hybrid DFT (HSE06) run on rhombohedral Al1 O6 Sc2 V1 [R3, no. 146], Zn_{Al}, 1-in-4 replacement (remark: doubtful: the cell isn't fully relaxed) finished: computed width of the largest electronic gap close to E_F = 1.911 eV, computed HOMO-LUMO energy gap ΔE_HL = 0.000 eV, total spin moment per cell = 7 μB, max. atomic spin moment m_s = 1.621 μB
optB86b-vdW run on monoclinic O2 Pb1(001) surface [C2/m, no. 12], 8.4 Å thick finished: ionization potential (IP) = 7.71 eV
hybrid DFT (HSE06) run on hexagonal Ca1 Cu2 Ga3 [P6/mmm, no. 191], Pd_{Cu}, 1-in-12 replacement finished: substitution energy = -1.30 eV
WC run on monoclinic As2 Co1 Rh1(010) surface [P2_1/m, no. 11], 5.3 Å thick finished: work function = 4.90 eV